Simulation summary

DFT (r2SCAN) predicts that AlGaCu2Ni2Ti2 in P-4m2 has a bulk modulus B of 167 GPa.